DFT results

1. HfO2-on-silicon system with (001) substrate orientation, Hf atom (bonded to 7 O at 2.06 to 2.23 Å; bonded to the added O; 2.3 Å into the amorphous HfO2 from the interface) at a Si dangling bond (backed by three Si) with added O (charge -1; 0.1 Å into the amorphous HfO2 from the interface) in a stack: DFT-HSE06 (remark: one small model of the interface) IAO-derived net atomic charge q(Hf) in the ground state 1.54 e